Crystal  Space group  Method  Result
YInO3  P63cm  r2SCAN+rVV10  density-of-states mass of the electrons 0.40 mₑ; density-of-states mass of the holes 7.53 mₑ; electrons' least distance to the next band, among the states near their edge 0.88 eV; electron mass in the lightest direction 0.40 mₑ; electron mass in the heaviest direction 0.43 mₑ; distance from the electrons' edge to the other spin's 0.00 eV
Bi₄GeS₇  C2/m  vdW-DF-cx  volume 24 Å³ per atom